DFT results

[r2SCAN] LiMg4Ru2H13 (P63/mmc), (10-11) surface, ending in MgH over MgH3: surface energy per unit area = 0.82 J/m²
[r2SCAN+rVV10] BaS3 (P2_12_12), (001) face, terminated by S over S and BaS: surface energy per unit area = 0.48 J/m²